{"compound": "polar Pca2₁ ZrO₂ containing Ca on 3.12% of cation sites together with compensating O-site vacancies on 1.56% of O sites", "system": "uniform switching through the tetragonal structure, (111) film, ε_biax = +1%, one quasirandom Zr₃₁CaO₆₃ cell", "method": "DFT (LDA)", "remark": "the same calculation in r2SCAN+rVV10 missed its lab check; real films switch at far lower fields", "ideal coercive field from the steepest point of the switching energy profile, forward [MV/cm]": 6.6, "intrinsic coercive field from the maximum slope of the switching path, backward [MV/cm]": 6.3}
{"compound": "wurtzite GaN with In on 33.3% of the cation sites", "system": "(0001) film at -2% biaxial strain, one quasi-random Ga32In16N48 cell, uniform polarization reversal through the layered hexagonal structure", "method": "DFT-PBEsol", "remark": "the same calculation in r2SCAN+rVV10 missed its lab check; real films switch at far lower fields", "ideal coercive field from the steepest point of the switching energy profile, forward [MV/cm]": 47.6, "intrinsic coercive field from the maximum slope of the switching path, backward [MV/cm]": 48.2}
{"compound": "Gd-doped wurtzite AlN with Gd on 16.7% of cation sites", "system": "biaxially strained (-2%) (0001) film, single Al₄₀Gd₈N₄₈ SQS, coherent polarization reversal through the layered hexagonal phase", "method": "DFT-PBEsol", "remark": "the same calculation in r2SCAN+rVV10 missed its lab check; real films switch at far lower fields", "ideal coercive field from the steepest point of the switching energy profile, forward [MV/cm]": 43.0, "intrinsic coercive field from the maximum slope of the switching path, backward [MV/cm]": 42.3}
{"compound": "polar orthorhombic (Pca21) HfO2 with Ca on 3.12% of the cation sites and compensating vacancies on 1.56% of the O sites", "system": "(111) film at -1% biaxial strain, one quasi-random Hf31CaO63 cell, uniform polarization reversal with oxygen crossing the cation planes, through Pbcm", "method": "DFT (LDA)", "remark": "the same calculation in r2SCAN+rVV10 missed its lab check; real films switch at far lower fields", "ideal coercive field from the steepest point of the switching energy profile, forward [MV/cm]": 21.5, "intrinsic coercive field from the maximum slope of the switching path, backward [MV/cm]": 19.9}
{"compound": "polar Pca2₁ HfO₂ containing Al on 6.25% of cation sites together with compensating O-site vacancies on 1.56% of O sites", "system": "(111) film, -1% biaxial strain, Hf₃₀Al₂O₆₃ SQS cell, homogeneous polarization switching with polar and spacer layers interchanged", "method": "r2SCAN+rVV10", "remark": "this method missed its lab check; another path to the same state is lower; real films switch at far lower fields", "ideal coercive field from the steepest point of the switching energy profile, forward [MV/cm]": 10.1, "intrinsic coercive field from the maximum slope of the switching path, backward [MV/cm]": 8.6}
{"compound": "Sc-doped wurtzite AlN with Sc on 25% of cation sites", "system": "biaxially strained (-3%) (0001) film, single Al₃₆Sc₁₂N₄₈ SQS, coherent polarization reversal through the layered hexagonal phase", "method": "r2SCAN+rVV10", "remark": "this method missed its lab check; real films switch at far lower fields", "ideal coercive field from the steepest point of the switching energy profile, forward [MV/cm]": 40.8, "intrinsic coercive field from the maximum slope of the switching path, backward [MV/cm]": 40.6}
{"compound": "polar orthorhombic (Pca21) HfO2 with Si on 6.25% of the cation sites", "system": "(001) film at 0% biaxial strain, one quasi-random Hf30Si2O64 cell, uniform polarization reversal through the tetragonal structure", "method": "r2SCAN+rVV10", "remark": "this method missed its lab check; the tetragonal structure is distorted; real films switch at far lower fields", "ideal coercive field from the steepest point of the switching energy profile, forward [MV/cm]": 11.3, "intrinsic coercive field from the maximum slope of the switching path, backward [MV/cm]": 13.6}
{"compound": "wurtzite AlN co-doped with Mg (12.5% of cation sites) and Si (12.5% of cation sites)", "system": "zero stress, single Al₃₆Mg₆Si₆N₄₈ SQS, homogeneous polarization switching via the nonpolar h-BN-like phase", "method": "DFT-PBEsol", "remark": "the same calculation in r2SCAN+rVV10 missed its lab check; real films switch at far lower fields", "ideal coercive field from the steepest point of the switching energy profile, forward [MV/cm]": 27.2, "intrinsic coercive field from the maximum slope of the switching path, backward [MV/cm]": 27.7}
{"compound": "polar orthorhombic (Pca21) Hf0.5Zr0.5O2 with Si on 6.25% of the cation sites", "system": "(111) film at -2% biaxial strain, one quasi-random Hf15Zr15Si2O64 cell, uniform polarization reversal with the polar and spacer layers swapping roles", "method": "r2SCAN+rVV10", "remark": "this method missed its lab check; the path passes a structure below both polar states; real films switch at far lower fields", "ideal coercive field from the steepest point of the switching energy profile, forward [MV/cm]": 12.2, "intrinsic coercive field from the maximum slope of the switching path, backward [MV/cm]": 10.2}
{"compound": "polar Pca2₁ Hf₀.₅Zr₀.₅O₂ containing Ga on 6.25% of cation sites together with compensating O-site vacancies on 1.56% of O sites", "system": "uniform switching through the tetragonal structure, (111) film, ε_biax = 0%, one quasirandom Hf₁₅Zr₁₅Ga₂O₆₃ cell", "method": "r2SCAN+rVV10", "remark": "this method missed its lab check; the tetragonal structure is distorted; real films switch at far lower fields", "ideal coercive field from the steepest point of the switching energy profile, forward [MV/cm]": 8.2, "intrinsic coercive field from the maximum slope of the switching path, backward [MV/cm]": 4.6}
{"compound": "HfO₂:(In,Nb) in the polar Pca2₁ phase, on 3.12% and 3.12% of cation sites respectively", "system": "unstressed, one Hf₃₀InNbO₆₄ SQS, uniform polarization inversion, SA-type oxygen displacement across the cation planes, Pbcm structure on the path", "method": "DFT (LDA)", "remark": "the same calculation in r2SCAN+rVV10 missed its lab check; real films switch at far lower fields", "ideal coercive field from the steepest point of the switching energy profile, forward [MV/cm]": 19.4, "intrinsic coercive field from the maximum slope of the switching path, backward [MV/cm]": 20.4}
{"compound": "polar Pca2₁ ZrO₂ containing Y on 6.25% of cation sites together with compensating O-site vacancies on 1.56% of O sites", "system": "(001) epitaxial film, biaxial strain of +1%, alloy modelled by one Zr₃₀Y₂O₆₃ SQS, spatially uniform switching by oxygen transit through the metal planes, via Pbcm", "method": "DFT-PBEsol", "remark": "the same calculation in r2SCAN+rVV10 missed its lab check; real films switch at far lower fields", "ideal coercive field from the steepest point of the switching energy profile, forward [MV/cm]": 15.3, "intrinsic coercive field from the maximum slope of the switching path, backward [MV/cm]": 14.7}